compound, case, method, remark, result
substitutional Pd at a top-layer Si site of Co/Si-terminated CoSi(100), -, rev-vdW-DF2, this method missed its lab check on pure metals; the clean slab may be magnetic, Pd_Si defect formation energy with chemical potentials from solid Pd and solid Si 1.47 eV
Ta on Ru's site in amorphous Ru46W28N26, mean over sites, DFT (r2SCAN), not checked against measurements; a learned potential made the glass; only 2 sites gave a value, "formation energy of the substitutional atom, bulk Ta and Ru references -1.44 eV"
H in place of one Si atom 5.6 Å below the Si-terminated ZrSi2(021) surface, "axes c < a < b, H sits at the side of the vacancy, whose formation is included", RPBE on rescaled rev-vdW-DF2 geometries, the same calculation in rev-vdW-DF2 missed its lab check on pure metals, substitutional formation energy of H on the Si site relative to ½ H2(g) and bulk Si 1.60 eV
substitutional zirconium on an tantalum site in a-Ru37Ta37N26, "sample mean, one value per site", RPBE on r²SCAN geometries, not checked against measurements; a learned potential made the glass; only 2 sites gave a value, "formation energy of the substitutional atom, bulk Zr and Ta references -0.67 eV"
Sc substituting for one Ir atom at a depth of 1.8 Å in Ir(100), -, BEEF-vdW on rescaled rev-vdW-DF2 geometries, "the same calculation in rev-vdW-DF2 missed its lab check on pure metals; the real surface reconstructs, unlike this one", Sc_Ir defect formation energy with chemical potentials from solid Sc and solid Ir -2.27 eV; segregation energy relative to the equivalent site 3.8 Å below the surface (negative if this site is favored) -0.35 eV
substitutional Sc at the Ru site 4.2 Å below the Ru/Si-terminated (110) surface of CsCl-type RuSi, -, rev-vdW-DF2, this method missed its lab check on pure metals, Sc_Ru defect formation energy with chemical potentials from solid Sc and solid Ru 1.20 eV
Zr substituting for one Al atom at a depth of 2.4 Å in Al(111), -, r²SCAN+rVV10 on rescaled rev-vdW-DF2 geometries, the same calculation in rev-vdW-DF2 missed its lab check on pure metals, Zr_Al defect formation energy with chemical potentials from solid Zr and solid Al -1.11 eV; segregation energy relative to the equivalent site 4.7 Å below the surface (negative if this site is favored) 0.23 eV
Si-terminated hexagonal MoSi2(10-11) surface with one Si atom 4.5 Å below it replaced by Mg, -, rev-vdW-DF2, this method missed its lab check on pure metals, Mg_Si defect formation energy with chemical potentials from solid Mg and solid Si 1.26 eV
Hf_Si defect 1.6 Å beneath the Ni/Si-terminated (010) surface of NiSi, b < a < c setting, BEEF-vdW on rescaled rev-vdW-DF2 geometries, "the same calculation in rev-vdW-DF2 missed its lab check on pure metals; metastable, as a structure with a displaced host atom lies lower", Hf_Si defect formation energy with chemical potentials from solid Hf and solid Si 0.26 eV; segregation energy relative to the equivalent site 5.0 Å below the surface (negative if this site is favored) -0.52 eV
Sn substituting for one Si atom at a depth of 5.4 Å in Sc-terminated ScSi(010), lattice constants c < a < b, RPBE on rescaled rev-vdW-DF2 geometries, "the same calculation in rev-vdW-DF2 missed its lab check on pure metals; run without spin, though it may be magnetic", substitutional energy of Sn at the Si site (reference states: crystalline α-Sn and Si) 1.09 eV
Zr replacing one Ni atom at a depth of 4.4 Å in Ni-terminated δ-Ni2Si(100), b < a < c setting, BEEF-vdW on rescaled rev-vdW-DF2 geometries, the same calculation in rev-vdW-DF2 missed its lab check on pure metals; the clean slab may be magnetic, "energy to replace one nickel atom with zirconium, using solid zirconium and ferromagnetic solid nickel as reservoirs 0.58 eV"
substitutional beryllium on an nickel site in a-Ni50Ta50, "sample mean, one value per site", PBEsol on r²SCAN geometries, not checked against measurements; a learned potential made the glass; only 2 sites gave a value, "formation energy of the substitutional atom, bulk Be and Ni references 0.20 eV"
substitutional yttrium on an tungsten site in a-WSi2, "sample mean, one value per site", DFT (r2SCAN), not checked against measurements; a learned potential made the glass, "formation energy of the substitutional atom, bulk Y and W references 0.35 eV"
Br in place of one Ti atom 4.2 Å below the TiN(100) surface, -, r²SCAN+rVV10 on rescaled rev-vdW-DF2 geometries, the same calculation in rev-vdW-DF2 missed its lab check on pure metals, "substitution energy ΔE_sub (Br source: HBr gas minus 0.5 H2, Ti sink: solid Ti) 10.08 eV"
substitutional bismuth on an tantalum site in a-TaC, "sample mean, one value per site", PBEsol on r²SCAN geometries, not checked against measurements; a learned potential made the glass, "formation energy of the substitutional atom, bulk Bi and Ta references 4.92 eV"
Sb substituting for one Mo atom at a depth of 0.7 Å in Mo(111), antimony relaxes away from the ideal site, RPBE on rescaled rev-vdW-DF2 geometries, the same calculation in rev-vdW-DF2 missed its lab check on pure metals, "Sb-on-Mo defect formation energy E_f (chemical potentials: gas-phase SbH3 − 3/2 H2 for Sb, elemental solid for Mo) -1.64 eV; segregation energy relative to the equivalent site 5.2 Å below the surface (negative if this site is favored) -1.83 eV"
substitutional antimony on an tungsten site in a-Ru46W28N26, "sample mean, one value per site", PBEsol on r²SCAN geometries, not checked against measurements; a learned potential made the glass; only 2 sites gave a value, "formation energy of the substitutional atom, bulk Sb and W references 2.19 eV"
Zr_Ti defect 5.1 Å beneath the Si/Ti-terminated (210) surface of TiSi, b < c < a setting, rev-vdW-DF2, this method missed its lab check on pure metals, Zr_Ti defect formation energy with chemical potentials from solid Zr and solid Ti -0.03 eV
substitutional palladium on an tantalum site in a-Ir45Ta55, "sample mean, one value per site", RPBE on r²SCAN geometries, not checked against measurements; a learned potential made the glass; only 2 sites gave a value, "formation energy of the substitutional atom, bulk Pd and Ta references 0.18 eV"
one Zr atom filling a single W vacancy 5.1 Å beneath the Si-terminated (112) facet of tetragonal-phase WSi2, -, rev-vdW-DF2, this method missed its lab check on pure metals, Zr_W defect formation energy with chemical potentials from solid Zr and solid W 0.28 eV
Zr on Ti's site in amorphous Ru50Ti50, mean over sites, RPBE on r²SCAN geometries, not checked against measurements; a learned potential made the glass; only 1 site gave a value, "formation energy of the substitutional atom, bulk Zr and Ti references 0.44 eV"
substitutional Nb on a top-layer site of the ferromagnetic Co(0001) surface, -, r²SCAN+rVV10 on rescaled rev-vdW-DF2 geometries, the same calculation in rev-vdW-DF2 missed its lab check on pure metals, "energy to replace one cobalt atom with niobium, using solid niobium and ferromagnetic solid cobalt as reservoirs 0.55 eV; segregation energy relative to the equivalent site 4.0 Å below the surface (negative if this site is favored) -0.14 eV"
Sb in place of one N atom 0.8 Å below the N-terminated ε-TaN(10-11) surface, Sb relaxes off the site, RPBE on rescaled rev-vdW-DF2 geometries, the same calculation in rev-vdW-DF2 missed its lab check on pure metals, "E_sub(Sb_N) with μ_Sb = E(SbH3, g) − 3/2 E(H2) and μ_N = E(NH3, g) − 3/2 E(H2) -0.53 eV; segregation energy relative to the equivalent site 4.8 Å below the surface (negative if this site is favored) -8.63 eV"
substitutional phosphorus on an tungsten site in a-WSi2, "sample mean, one value per site", PBEsol on r²SCAN geometries, not checked against measurements; a learned potential made the glass, "formation energy of the substitutional atom, bulk P and W references 1.22 eV"
Zn on Ti's site in amorphous Ti47N33O20, mean over sites, DFT (r2SCAN), not checked against measurements; a learned potential made the glass, "formation energy of the substitutional atom, bulk Zn and Ti references 3.47 eV"
Pd substituting for one Si atom at a depth of 4.2 Å in Si-terminated RhSi(011) (MnP structure), b < a < c setting, r²SCAN+rVV10 on rescaled rev-vdW-DF2 geometries, the same calculation in rev-vdW-DF2 missed its lab check on pure metals, Pd_Si defect formation energy with chemical potentials from solid Pd and solid Si 3.22 eV
Li on Ti's site in amorphous Ti35Al15N50, mean over sites, RPBE on r²SCAN geometries, not checked against measurements; a learned potential made the glass, "formation energy of the substitutional atom, bulk Li and Ti references 0.74 eV"
one substitutional scandium atom on the titanium sublattice 0.6 Å beneath the Si/Ti-terminated (131) facet of TiSi2 in the C54 structure, "crystal axes a, b, c in order of increasing length", BEEF-vdW on rescaled rev-vdW-DF2 geometries, the same calculation in rev-vdW-DF2 missed its lab check on pure metals, Sc_Ti defect formation energy with chemical potentials from solid Sc and solid Ti 0.21 eV; segregation energy relative to the equivalent site 4.6 Å below the surface (negative if this site is favored) -0.53 eV
P on Ru's site in amorphous Ru37Ta37N26, mean over sites, DFT (r2SCAN), not checked against measurements; a learned potential made the glass; only 2 sites gave a value, "formation energy of the substitutional atom, bulk P and Ru references -0.84 eV"
palladium incorporated at one Si lattice site 5.1 Å beneath the PtSi(011) surface (Si-terminated), b < a < c setting, r²SCAN+rVV10 on rescaled rev-vdW-DF2 geometries, the same calculation in rev-vdW-DF2 missed its lab check on pure metals, Pd_Si defect formation energy with chemical potentials from solid Pd and solid Si 0.96 eV
niobium incorporated at one Si lattice site 4.5 Å beneath the IrSi(011) surface (Si-terminated), b < a < c setting, rev-vdW-DF2, "this method missed its lab check on pure metals; a whole plane shifted sideways, so it may depend on the slab's size", Nb_Si defect formation energy with chemical potentials from solid Nb and solid Si 1.09 eV
Nb substituting for one Ru atom at a depth of 4.2 Å in Ru(0001), -, BEEF-vdW on rescaled rev-vdW-DF2 geometries, the same calculation in rev-vdW-DF2 missed its lab check on pure metals, Nb_Ru defect formation energy with chemical potentials from solid Nb and solid Ru -0.53 eV